Compound; Case; Theory; Remark; Result
Ge DB backed by three Ge atoms near the Ge(001)/Al2O3 interface; 0.7 Å into the Ge from interface 1, the upper (001) face of Ge against Al2O3, total charge 0, reaction: Ge-H + H2O → Ge-OH + H2; HISS; "one path at one site in one model; an end point may not be fully relaxed; the path dips below its start; not checked against measurements"; energy of the initial state relative to the neutral passivated site alone and H2O in the gas 0.47 eV
a Si dangling bond (backed by two Ge and one Si) near the interface of HfO2/SiO2 on Si0.75Ge0.25(001) strained to Si; 0.6 Å into the Si0.75Ge0.25 from interface 4, the lower (001) face of Si0.75Ge0.25 against SiO2, total charge 0, reaction: Si-H + H2O → Si-OH + H2; HSE06; "one path at one site in one model; not checked against measurements"; "energy of the initial state relative to the neutral passivated site alone and H2O in the gas 0.44 eV; energy of the transition state relative to the neutral passivated site alone and H2O in the gas 2.11 eV; energy of the final state relative to the neutral passivated site alone and H2O in the gas 0.38 eV"
Ge DB backed by three Ge atoms near the Ge(001)/GeO2 interface; 1.5 Å into the Ge from interface 2, total charge 0, reaction: Ge-H + H2O → Ge-OH + H2; r2SCAN+rVV10; "one path at one site in one model; not checked against measurements"; "energy of the initial state relative to the neutral passivated site alone and H2O in the gas -0.41 eV; energy of the transition state relative to the neutral passivated site alone and H2O in the gas 1.43 eV"
near-interface Si dangling bond with one Ge and two Si back-bonds at SiO2-covered Si0.5Ge0.5(001) strained to Si; 0.8 Å into the Si0.5Ge0.5 from interface 2, total charge 0, reaction: Si-H + H2O → Si-OH + H2; r2SCAN; "one path at one site in one model; not checked against measurements"; "energy of the initial state relative to the neutral passivated site alone and H2O in the gas 0.24 eV; energy of the transition state relative to the neutral passivated site alone and H2O in the gas 1.45 eV; energy of the final state relative to the neutral passivated site alone and H2O in the gas 0.06 eV"
trivalent Si center back-bonded to two N atoms and one O atom near the Si(001)/Si4O5N2 interface; 1.9 Å into the amorphous Si4O5N2 from interface 1, total charge 0, reaction: Si-F + H2O → Si-OH + HF; HISS; "one path at one site in one model; not checked against measurements"; "energy of the initial state relative to the neutral passivated site alone and H2O in the gas -0.31 eV; energy of the transition state relative to the neutral passivated site alone and H2O in the gas 1.75 eV; energy of the final state relative to the neutral passivated site alone and H2O in the gas -0.02 eV"
Si dangling bond back-bonded to three C atoms near the SiO2/4H-SiC(11-20) interface; 0.8 Å into the 4H-SiC from interface 1, total charge 0, reaction: Si-H + H2O → Si-OH + H2; HISS; "one path at one site in one model; the reactants have a lower arrangement; not checked against measurements"; energy of the initial state relative to the neutral passivated site alone and H2O in the gas -0.11 eV
an In dangling bond (backed by two P and one O) near the interface of Al2O3 on In-terminated InP(001); 0.4 Å into the InP from interface 2, the lower cation-terminated (001) face of InP against Al2O3, total charge 0, reaction: In-H + H2O → In-OH + H2; RPBE; "one path at one site in one model; an end point may not be fully relaxed; the path dips below its start; not checked against measurements"; energy of the initial state relative to the neutral passivated site alone and H2O in the gas 0.22 eV
AsGaIn≡As• centre near the interface of Al2O3 on As-terminated In0.5Ga0.5As(001); 1.4 Å into the In0.5Ga0.5As from interface 2, the lower As-terminated (001) face of In0.5Ga0.5As against Al2O3, total charge 0, reaction: among the atoms of As-Cl + H2O, a step that breaks As-Cl, Al-O, Al-O and O-H and forms As-O, O-H, O-Al, Al-Cl and Al-O; HISS; "one path at one site in one model; an end point may not be fully relaxed; the path dips below its start; not checked against measurements"; energy of the initial state relative to the neutral passivated site alone and H2O in the gas -0.55 eV